Within HISS, a Ge dangling bond (backed by two Si and one Ge) with N in place of the Ge near the interface of SiO2 on relaxed Si0.25Ge0.75(001) (1.4 Å deep in Si0.25Ge0.75, measured from interface 1) (remark: one site in one model; not checked against measurements) is found to have a passivation reaction energy (negative if exothermic) exchanging atoms with N2 molecules and Ge (Fermi level at mid-gap of Si0.25Ge0.75) of -0.40 eV.